First-principles data

AgAu5 in P2/m, under biaxial strain of -1.2% in the (001) plane; GGA-PBEsol; density of states within about 0.2 eV of the Fermi energy 0.270 states/eV per atom; average in-plane stress (tensile positive) -3.318 GPa
tetragonal Nb4N3, under biaxial strain of +1% in the (100) plane; GGA-PBEsol; density of states within about 0.2 eV of the Fermi energy 0.403 states/eV per atom; elastic strain energy 5.129 meV/atom; average in-plane stress (tensile positive) 7.031 GPa